Calculated properties

Task: estimate the DFT-PBEsol result for neutral O at an interstitial site (O$_{i}$) in Sr$_2$Pd$_3$InGe$_4$ [P$\bar{4}$m2] (30-atom cell).
Answer: density of states within about 0.4 eV of the Fermi level 0.396 states/eV per atom